the Pd + Hg system (two neutral atoms in free space) (lowest electronic state obtained, classical binary collision, repulsive part of the potential only, energy in the centre-of-mass frame) was studied in scalar-relativistic r2SCAN (remark: not checked against measurements), where its diffusion cross-section Q⁽¹⁾ at E = 100 eV equals 5.63 Å², its diffusion cross-section Q⁽¹⁾ at E = 300 eV equals 3.67 Å², its diffusion cross-section Q⁽¹⁾ at E = 1000 eV equals 2.11 Å² and its diffusion cross-section Q⁽¹⁾ at E = 3000 eV equals 1.19 Å². Within scalar-relativistic r2SCAN, the F + Sc system (two neutral atoms in free space) (lowest electronic state obtained, classical binary collision, repulsive part of the potential only, energy in the centre-of-mass frame) (remark: not checked against measurements) is found to have a diffusion cross-section Q⁽¹⁾ at E = 100 eV of 2.18 Å², a diffusion cross-section Q⁽¹⁾ at E = 300 eV of 1.27 Å², a diffusion cross-section Q⁽¹⁾ at E = 1000 eV of 0.612 Å² and a diffusion cross-section Q⁽¹⁾ at E = 3000 eV of 0.249 Å².